{"compound": "thermal ALD of Pt on Pt(111) from Pt(CH3)3Cp, then chd", "system": "doses: 10 Pa for 2 s then 100 Pa for 10 s, with 5 s purges, chd: 1,3-cyclohexadiene", "method": "a mean-field microkinetic model on r2SCAN+rVV10//rev-vdW-DF2 (worse than guessing on published processes)", "remark": "this model missed its lab check; the precursor already loosens a ligand as it lands; the model has no sink for the precursor's carbon, so any that stays limits growth; no growth of Pt, with solid C favoured; that may be false, as this functional puts deposition too far uphill", "net Pt deposition per ALD cycle at 400 °C [atoms/nm²]": 0.00}